First-principles data

1. ErCdNpO6 in P4_2nm: r2SCAN shifted to the HSE06 gap refractive index n (λ → ∞) 2.16, electronic contribution to the dielectric constant 4.67, RI at 589 nm 2.26, Δn (long-wavelength limit) 0.070, birefringence (λ = 589 nm) 0.069, Abbe number (ν_d) 15
2. C9H14AgN5S3 in P63/m: r2SCAN+rVV10 shifted to the HSE06 gap refractive index n (λ → ∞) 1.89, electronic contribution to the dielectric constant 3.57, RI at 589 nm 1.94, Δn (long-wavelength limit) 0.212, birefringence (λ = 589 nm) 0.238, Abbe number (ν_d) 27
3. Cs3SbCl2F6 in C2/m: r2SCAN shifted to the HSE06 gap refractive index n (λ → ∞) 1.46, electronic contribution to the dielectric constant 2.13, RI at 589 nm 1.47, Δn (long-wavelength limit) 0.009, birefringence (λ = 589 nm) 0.010, Abbe number (ν_d) 55
4. BiAuS2 in Pm: r2SCAN shifted to the HSE06 gap+SOC refractive index n (λ → ∞) 3.47, electronic contribution to the dielectric constant 12.0, RI at 589 nm 3.94, Δn (long-wavelength limit) 0.464, birefringence (λ = 589 nm) 0.646, direct optical absorption onset E_onset at 1 μm⁻¹ 1.14 eV